First-principles data

Fe4PtTa in F-43m by DFT-r2SCAN → mean Bader atomic volume of tantalum 13.8 Å3, mean Bader atomic volume of iron 11.2 Å3, mean Bader atomic volume of platinum 19.4 Å3
Ga16Ir3Y4 in P4/mmm by DFT-r2SCAN → ⟨q_Bader⟩(Y) 1.58 e, ⟨q_Bader⟩(Ir) -1.43 e, ⟨q_Bader⟩(Ga) -0.13 e
V3Ga (vanadium-gallium) in Cmcm by DFT-r2SCAN → d ln μ/d ln V of the magnetic moment μ 6.06, bulk modulus under hydrostatic loading 158 GPa
CoFeW in Imma by DFT-r2SCAN → intensity reflection coefficient at 450 nm 56 %, intensity reflection coefficient at 550 nm 58 %, intensity reflection coefficient at 633 nm 56 %, intensity reflection coefficient at 650 nm 56 %
Al2As2CsO7Rb in Imm2 by DFT-r2SCAN → formation energy relative to the convex hull 9 meV/atom, crystal binding energy relative to isolated atoms 4.94 eV atom⁻¹, mass density 3.73 g/cm³
Co5Ga3Ge2 in Cmcm by DFT-r2SCAN → partial DOS of Co 3d states at E_F per eV and Co atom 0.78, partial DOS of Ga 4s states at E_F per eV and Ga atom 0.038, partial DOS of Ga 4p states at E_F per eV and Ga atom 0.16, partial DOS of Ge 4s states at E_F per eV and Ge atom 0.024, partial DOS of Ge 4p states at E_F per eV and Ge atom 0.21
AgAsFr2I6 in Fm-3m by r²SCAN+rVV10 → heat of formation -0.9 eV atom⁻¹
Ca2Sr7 in P-62m by DFT-r2SCAN → heat of formation 0.0 eV atom⁻¹